ordered Zr$_{0.5}$Ti$_{0.5}$GeSi (#3) (biaxially strained by +1% in the (001) plane) was studied in r2SCAN, where its longest center-to-vertex distance in the Zr coordination polyhedron equals 3.388 angstrom and its strain perpendicular to the (001) plane equals -0.378 %.
Within PBEsol, HfZr2TiSi4 (Pm) (+2.4% biaxial strain in the (100) plane) is found to have a longest center-to-vertex distance in the Zr coordination polyhedron of 2.937 angstrom and a strain perpendicular to the (100) plane of -1.224 %.
Zr$_{2}$N$_{2}$O (#1) (-1.5% [001] uniaxial strain) was studied in PBE, where its longest center-to-vertex distance in the Zr coordination polyhedron equals 2.519 angstrom and its average strain perpendicular to the loading direction equals 0.365 %.
ordered Zr$_{0.25}$Ti$_{1.75}$N (#8) (biaxially strained by -2% in the (001) plane) was studied in PBEsol, where its longest center-to-vertex distance in the Zr coordination polyhedron equals 2.180 angstrom and its strain perpendicular to the (001) plane equals 2.059 %.
Within PBE, Zr$_{2}$HfTaGe$_{4}$ (#47) is found to have a longest center-to-vertex distance in the Zr coordination polyhedron of 2.743 angstrom.
ordered Zr$_{0.8}$Hf$_{0.2}$O$_{2}$ (#71) (at a pressure of 3 GPa) was studied in r2SCAN, where its longest center-to-vertex distance in the Zr coordination polyhedron equals 2.197 angstrom and its volume change equals -1.120 %.
ordered Hf$_{1.5}$Zr$_{1.5}$N$_{2}$ (#8) (-2% [001] uniaxial strain) was studied in PBEsol, where its longest center-to-vertex distance in the Zr coordination polyhedron equals 2.300 angstrom and its average strain perpendicular to the loading direction equals 0.536 %.
Within PBEsol, ordered Zr$_{0.5}$Ti$_{0.5}$H (#47) (+3% [010] uniaxial strain) is found to have a longest center-to-vertex distance in the Zr coordination polyhedron of 2.018 angstrom and an average strain perpendicular to the loading direction of -0.885 %.
Within r2SCAN, HfZrTi$_{4}$N$_{6}$ (#12) (+2.4% [001] uniaxial strain) is found to have a longest center-to-vertex distance in the Zr coordination polyhedron of 2.260 angstrom and an average strain perpendicular to the loading direction of -0.549 %.
ordered Hf$_{0.5}$Zr$_{0.5}$O$_{2}$ (#65) (+1% [001] uniaxial strain) was studied in PBE, where its longest center-to-vertex distance in the Zr coordination polyhedron equals 2.119 angstrom and its average strain perpendicular to the loading direction equals -0.327 %.
Zr3NbTi4Si8 (Pmm2) was studied in PBE, where its longest center-to-vertex distance in the Zr coordination polyhedron equals 3.102 angstrom.
monoclinic ZrO$_{2}$ (+1% [001] uniaxial strain) was studied in LDA, where its longest center-to-vertex distance in the Zr coordination polyhedron equals 2.234 angstrom and its average strain perpendicular to the loading direction equals -0.191 %.
ordered Hf$_{0.25}$Zr$_{0.75}$O$_{2}$ (#25) (biaxially strained by -2% in the (100) plane) was studied in PBEsol, where its longest center-to-vertex distance in the Zr coordination polyhedron equals 2.100 angstrom and its strain perpendicular to the (100) plane equals 1.620 %.
Within PBE+D3(BJ), ZrCl$_{4}$ (#13) (+2.4% [100] uniaxial strain) is found to have a longest center-to-vertex distance in the Zr coordination polyhedron of 2.675 angstrom and an average strain perpendicular to the loading direction of -0.659 %.
Within PBE, Pb$_{2}$ZrSnO$_{6}$ (#25) (biaxially strained by -1% in the (001) plane) is found to have a longest center-to-vertex distance in the Zr coordination polyhedron of 2.323 angstrom and a strain perpendicular to the (001) plane of 1.257 %.
ordered Zr$_{0.25}$Ti$_{0.75}$Si$_{0.5}$Ge$_{0.5}$ (#25) (at a pressure of 8 GPa) was studied in PBE, where its longest center-to-vertex distance in the Zr coordination polyhedron equals 2.924 angstrom and its volume change equals -6.911 %.
Within PBEsol, ZrNiSi2 (Pmn21) (-0.75% biaxial strain in the (100) plane) is found to have a longest center-to-vertex distance in the Zr coordination polyhedron of 3.387 angstrom and a strain perpendicular to the (100) plane of 0.642 %.
Within PBE, beta-ZrSi (Cmcm) is found to have a longest center-to-vertex distance in the Zr coordination polyhedron of 2.921 angstrom.
ZrW2MoN4 (P2/m) (-2% biaxial strain in the (001) plane) was studied in PBEsol, where its longest center-to-vertex distance in the Zr coordination polyhedron equals 2.236 angstrom and its strain perpendicular to the (001) plane equals 1.015 %.
Within PBEsol, Zr2HfTiO8 (Immm) (+1.6% biaxial strain in the (001) plane) is found to have a longest center-to-vertex distance in the Zr coordination polyhedron of 2.117 angstrom and a strain perpendicular to the (001) plane of -0.564 %.
Within PBEsol, Zr$_{3}$MoN$_{4}$ (#65) (at a pressure of 6 GPa) is found to have a longest center-to-vertex distance in the Zr coordination polyhedron of 2.228 angstrom and a volume change of -1.996 %.
Within PBE, SrZrO$_{3}$ (#74) (biaxially strained by -2.4% in the (001) plane) is found to have a longest center-to-vertex distance in the Zr coordination polyhedron of 2.096 angstrom and a strain perpendicular to the (001) plane of 1.534 %.
Within PBE, ordered Hf$_{0.5}$Zr$_{0.5}$Se$_{2}$ (#7) (biaxially strained by -2% in the (010) plane) is found to have a longest center-to-vertex distance in the Zr coordination polyhedron of 2.833 angstrom and a strain perpendicular to the (010) plane of 1.349 %.
Within PBE, HfZrNbN$_{3}$ (#44) (biaxially strained by +2.25% in the (100) plane) is found to have a longest center-to-vertex distance in the Zr coordination polyhedron of 2.329 angstrom and a strain perpendicular to the (100) plane of -1.543 %.
Within PBEsol, ordered Hf$_{0.25}$Zr$_{0.25}$Ti$_{0.5}$O$_{2}$ (#21) (+1.6% [001] uniaxial strain) is found to have a longest center-to-vertex distance in the Zr coordination polyhedron of 2.155 angstrom and an average strain perpendicular to the loading direction of -0.663 %.
ordered Zr$_{0.25}$Ti$_{0.75}$Si$_{0.75}$Ge$_{0.25}$ (#6) (biaxially strained by +0.8% in the (001) plane) was studied in PBEsol, where its longest center-to-vertex distance in the Zr coordination polyhedron equals 2.919 angstrom and its strain perpendicular to the (001) plane equals -0.689 %.
ordered Zr$_{0.5}$Ti$_{0.5}$Sn (#31) (biaxially strained by -2.25% in the (010) plane) was studied in r2SCAN, where its longest center-to-vertex distance in the Zr coordination polyhedron equals 3.253 angstrom and its strain perpendicular to the (010) plane equals 3.154 %.
Within r2SCAN, Zr$_{4}$AgCu (#12) (+2.25% [010] uniaxial strain) is found to have a longest center-to-vertex distance in the Zr coordination polyhedron of 3.584 angstrom and an average strain perpendicular to the loading direction of -0.755 %.
ZrNbSi2 (Pmmm) was studied in PBEsol, where its longest center-to-vertex distance in the Zr coordination polyhedron equals 3.010 angstrom.
Pb$_{3}$Zr$_{2}$TiO$_{9}$ (#6) (biaxially strained by -1.6% in the (010) plane) was studied in r2SCAN, where its longest center-to-vertex distance in the Zr coordination polyhedron equals 2.198 angstrom and its strain perpendicular to the (010) plane equals 1.181 %.
Zr$_{2}$TiNiSi$_{4}$ (#6) (-2% [010] uniaxial strain) was studied in PBE, where its longest center-to-vertex distance in the Zr coordination polyhedron equals 3.500 angstrom and its average strain perpendicular to the loading direction equals 0.701 %.
ordered Hf$_{0.5}$Zr$_{0.5}$Sn$_{0.5}$Si$_{0.5}$O$_{4}$ (#47) was studied in PBEsol, where its longest center-to-vertex distance in the Zr coordination polyhedron equals 2.122 angstrom.